DFT results

compound  space group  functional  remark  result
RaAs$_{2}$O$_{6}$  #162  DFT-LDA  -  directionally averaged hole effective mass (harmonic mean) 2.309 m₀
La$_{2}$YF$_{3}$Br$_{6}$  #12  r2SCAN+D3(BJ)  -  directionally averaged hole effective mass (harmonic mean) 1.680 m₀; frequency of the highest optical mode at Γ in the computed cell 462.7 cm^-1
Cs2KNaOI2  Immm  r2SCAN+D3(BJ)  doubtful  directionally averaged hole effective mass (harmonic mean) 3.143 m₀
Rb$_{2}$SiP$_{2}$  #72  HLE17  -  directionally averaged hole effective mass (harmonic mean) 1.238 m₀
ScAgSSe  R3m  LAK  -  directionally averaged hole effective mass (harmonic mean) 0.482 m₀
BeHgGeTe$_{4}$  #82  DFT-LDA  doubtful: the gap is so narrow that the bands may be inverted  directionally averaged hole effective mass (harmonic mean) 0.108 m₀
nickel platinum bromide (NiPtBr$_{6}$)  #148  DFT (r2SCAN)  not the ground state; doubtful  directionally averaged hole effective mass (harmonic mean) 2.332 m₀
Ca2MgS3  Immm  DFT (r2SCAN)  -  directionally averaged hole effective mass (harmonic mean) 0.543 m₀
MgAg$_{2}$SiS$_{4}$  #82  BEEF-vdW  -  directionally averaged hole effective mass (harmonic mean) 1.184 m₀
Ca3At2I4  P-1  r2SCAN+D3(BJ)  -  directionally averaged hole effective mass (harmonic mean) 0.696 m₀; frequency of the highest optical mode at Γ in the computed cell 204.5 cm^-1; ΔE$_{mix}$ vs. P$\bar{3}$m1 CaAt$_{2}$ and P$\bar{3}$m1 CaI$_{2}$ 0.923 meV atom⁻¹
KAlPH  #186  optPBE-vdW  -  directionally averaged hole effective mass (harmonic mean) 0.514 m₀
AsP$_{7}$S$_{12}$  #1  rVV10  -  directionally averaged hole effective mass (harmonic mean) 1.434 m₀; shear modulus (VRH average) 11.69 GPa; Young's modulus E in the Hill approximation 29.57 GPa; frequency of the highest optical mode at Γ in the computed cell 476.0 cm^-1; ΔE$_{mix}$ vs. P21/c As$_{2}$S$_{3}$ and P21/c P$_{2}$S$_{3}$ -0.291 meV atom⁻¹; Voigt-Reuss-Hill Poisson ratio ν$_{VRH}$ 0.265
Sr2ZrPbO6  R3  DFT (PBEsol)  doubtful  directionally averaged hole effective mass (harmonic mean) 1.823 m₀
scandium yttrium gallium oxide (Sc$_{6}$YGaO$_{12}$)  #148  HLE16  doubtful  directionally averaged hole effective mass (harmonic mean) 5.545 m₀
magnesium zinc sulfide (Mg$_{3}$Zn$_{4}$S$_{7}$)  #160  DFT (PBEsol)  -  directionally averaged hole effective mass (harmonic mean) 0.550 m₀; shear modulus (VRH average) 24.95 GPa; Young's modulus E in the Hill approximation 66.73 GPa; elastic stiffness constant C$_{11}$ 110.3 GPa; elastic stiffness constant C$_{12}$ 49.71 GPa
HfSe2Cl2  P-1  HLE17  doubtful  directionally averaged hole effective mass (harmonic mean) 3.227 m₀
InGa2TeSe2  P3m1  r2SCAN+D3(BJ)  -  directionally averaged hole effective mass (harmonic mean) 0.223 m₀
hafnium titanium tin carbide (Hf$_{2}$TiSnC$_{4}$)  #156  mBJ  -  directionally averaged hole effective mass (harmonic mean) 0.491 m₀
Li4AgCl5  R-3m  DFT (PBEsol)  -  directionally averaged hole effective mass (harmonic mean) 2.551 m₀; shear modulus (VRH average) 16.34 GPa; Young's modulus E in the Hill approximation 42.74 GPa; elastic stiffness constant C$_{11}$ 58.73 GPa; elastic stiffness constant C$_{12}$ 22.65 GPa
ScTaO$_{4}$ (scandium tantalate)  #14  DFT (PBEsol)  -  directionally averaged hole effective mass (harmonic mean) 2.722 m₀; shear modulus (VRH average) 101.3 GPa; Young's modulus E in the Hill approximation 261.3 GPa; Voigt-Reuss-Hill Poisson ratio ν$_{VRH}$ 0.290; longitudinal sound velocity v$_{l}$ (polycrystalline) 7.094 km s⁻¹
NaLiNb2S4  P-3m1  LDA (VWN)  -  directionally averaged hole effective mass (harmonic mean) 0.605 m₀
beryllium zinc oxide (BeZn$_{3}$O$_{4}$)  #115  TASK  -  directionally averaged hole effective mass (harmonic mean) 0.875 m₀
Ba$_{2}$SeH$_{2}$  #139  DFT (PBEsol)  -  directionally averaged hole effective mass (harmonic mean) 1.508 m₀; shear modulus (VRH average) 18.52 GPa; Young's modulus E in the Hill approximation 47.79 GPa; elastic stiffness constant C$_{11}$ 79.82 GPa; elastic stiffness constant C$_{12}$ 15.28 GPa
InAl5N4As2  R3  DFT (PBEsol)  -  directionally averaged hole effective mass (harmonic mean) 0.575 m₀; shear modulus (VRH average) 42.60 GPa; Young's modulus E in the Hill approximation 112.3 GPa; elastic stiffness constant C$_{11}$ 197.7 GPa; elastic stiffness constant C$_{12}$ 82.08 GPa
cesium potassium phosphide (CsK$_{2}$P)  #225  DFT-LDA  doubtful  directionally averaged hole effective mass (harmonic mean) 0.769 m₀
cesium silver iodide (CsAg$_{2}$I$_{3}$)  #71  r2SCAN+D3(BJ)-ATM+SOC  -  directionally averaged hole effective mass (harmonic mean) 0.635 m₀
lithium magnesium zinc antimonide (Li$_{2}$MgZnSb$_{2}$)  #115  DFT (PBEsol)  -  directionally averaged hole effective mass (harmonic mean) 0.162 m₀; shear modulus (VRH average) 27.08 GPa; Young's modulus E in the Hill approximation 67.02 GPa; elastic stiffness constant C$_{11}$ 81.71 GPa; elastic stiffness constant C$_{12}$ 17.76 GPa
Rb$_{4}$AuI$_{2}$Cl  #10  PBEsol+D3  doubtful  directionally averaged hole effective mass (harmonic mean) 1.838 m₀
Ca$_{3}$Al$_{2}$GaSi$_{2}$NbO$_{14}$  #5  MGGAC  doubtful  directionally averaged hole effective mass (harmonic mean) 3.379 m₀
cesium potassium lead oxide (Cs$_{3}$KPb$_{4}$O$_{6}$)  #146  DFT (r2SCAN)  -  directionally averaged hole effective mass (harmonic mean) 0.411 m₀; frequency of the highest optical mode at Γ in the computed cell 591.3 cm^-1; ΔE$_{mix}$ vs. I213 K$_{2}$Pb$_{2}$O$_{3}$ and I213 Cs$_{2}$Pb$_{2}$O$_{3}$ 11.23 meV atom⁻¹
LuSi$_{2}$NbO$_{8}$  #82  r2SCAN+rVV10  -  directionally averaged hole effective mass (harmonic mean) 1.583 m₀
SrYInSnO$_{6}$  #146  DFT (PBEsol)  doubtful  directionally averaged hole effective mass (harmonic mean) 2.465 m₀